Calculated properties

SrEuI$_{2}$F$_{2}$ (space group #99) was studied in r2SCAN+rVV10, where its electrons per atom (filled shells, Eu 5d) equals 0.8, its band centre from the valence band top (filled shells, Eu 5d) equals -5.72 eV, its electrons per atom (filled shells, Eu 4f) equals 7.0, its band centre from the valence band top (filled shells, Eu 4f) equals -0.10 eV, its electrons per atom (filled shells, I 5p) equals 5.5 and its band centre from the valence band top (filled shells, I 5p) equals -4.13 eV.

Ca$_{3}$La$_{3}$Ge$_{4}$ (space group #38) was studied in r²SCAN, where its electrons per atom (filled shells, La 5d) equals 2.3, its band centre from the Fermi level (filled shells, La 5d) equals -1.49 eV, its electrons per atom (filled shells, La 4f) equals 0.1, its band centre from the Fermi level (filled shells, La 4f) equals -1.05 eV, its electrons per atom (filled shells, Ge 4s) equals 1.5 and its band centre from the Fermi level (filled shells, Ge 4s) equals -7.87 eV.